r2SCAN+rVV10 gives a surface O atom (bonded to 2 Hf, and to Si of the adsorbate; level with the adsorbate-free surface's top heavy atom) beside intact adsorbed SiCl4 on bare monoclinic-phase HfO2 (-111) substrate (adsorbed at a surface density of 0.76 × 10¹⁴ per cm²) (remark: at best metastable, as a reacted form is lower) a shortest bond length O-Hf of 2.12 Å, a longest bond length O-Hf of 2.17 Å and a bond length O-Si (to the adsorbate) of 1.68 Å.